Q: What does r2SCAN give for amorphous Ta0.6Nb0.4O1.52N0.65 on GaN (remark: a learned potential made the glass)?
A: The insulator density is 6.483 g/cm³ and the insulator's optical permittivity is 5.539.

Q: What does r²SCAN+rVV10 with dielectric-dependent hybrid r²SCAN band edges give for CuInTe2(001) covered by cubic CuI(100), lattice match 3 (remark: not checked against measurements)?
A: The valence offset (film less substrate) is -0.36 eV and the conduction offset (film less substrate) is 1.80 eV.

Task: estimate the r2SCAN result for crystalline PtZn on ZrO2, interfacial oxygen 4.5 nm⁻² (remark: a learned potential made the glass; this method failed its lab check).
Answer: effective work function 5.116 eV

Q: What does r²SCAN+rVV10 give for ScSe(100) grown on ZnCO3(10-14) (remark: this method failed a lab check: work of separation)?
A: The work of separation is 0.74 J/m².

Q: What does r²SCAN+rVV10 give for TaNi2(110) grown on PrHg(110)?
A: The work of separation is 2.74 J/m², the shortest distance across is 2.69 Å and the contact potential is 1.48 eV.

Task: estimate the r²SCAN+rVV10 result for C2/c SrAl4O7(100) on I-42d MgGeP2(001).
Answer: work of separation 1.04 J/m², shortest distance across 1.82 Å and interface dipole -1.61 eV

Q: What does r²SCAN+rVV10 give for CrB4(100) grown on TiC(100)?
A: The work of separation is 2.95 J/m², the shortest distance across is 1.49 Å and the contact potential is 0.26 eV.

Q: What does r²SCAN with HSE06 band edges give for the CoSn2/GaP(110) metal-semiconductor junction (remark: this method failed its lab check)?
A: The electron barrier is 1.27 eV and the hole barrier is 0.97 eV.